DFT results

LDA (VWN) predicts that TiSiC2 (space group P-4m2) has a calculated bandgap of 0.20 eV.

HLE16 gives ZnN6 (space group P21/c) (+1.5% biaxial strain in the (100) plane) a calculated bandgap of 3.95 eV.

evGW0@PBEsol gives Cs3Rb3Au2Br4 (space group C2/m) a calculated bandgap of 5.61 eV.

PBEsol+D3 gives HgCd4S2Se3 (space group R3m) a calculated bandgap of 0.39 eV.

B3PW91 gives SrPH (space group R3m) a calculated bandgap of 2.12 eV.

r²SCAN gives Au2BrI (space group P-421m) (-1% uniaxial strain along [110]) a calculated bandgap of 1.83 eV.

RS-DDH+SOC predicts that ZnSe (space group I4/m) has a calculated bandgap of 2.61 eV. As measured, ZnSe (F-43m) has a band gap of 2.67 eV (300 K, direct).

HSE predicts that SrCaAu2 (space group Amm2) has a calculated bandgap of 0.00 eV.

r²SCAN predicts that Nb6V (space group C2/m) has a calculated bandgap of 0.00 eV.

HSE gives V2TiSiC4 (space group P3m1) (+2.25% uniaxial strain along [0001]) a calculated bandgap of 0.00 eV.

GGA-PBEsol predicts that Be2Cd3Se2Te3 (space group Imm2) (at 2 GPa) has a calculated bandgap of 0.93 eV.

HSEsol predicts that Ge3C (space group C2/m) has a calculated bandgap of 0.00 eV.

HSE gives CdSnBiSb (space group I212121) a calculated bandgap of 0.00 eV.

HSE predicts that In4GaAsSb4 (space group Imm2) (at 1.5 GPa) has a calculated bandgap of 0.36 eV.

HSEsol gives In5SnSb3Te (space group P1) (-3.6% uniaxial strain along [010]) (remark: doubtful: the gap is so narrow that the bands may be crossed or inverted) a calculated bandgap of 0.13 eV.

B3LYP gives CdZnSeTe (space group P3m1) (-1.5% biaxial strain in the (0001) plane) a calculated bandgap of 1.20 eV.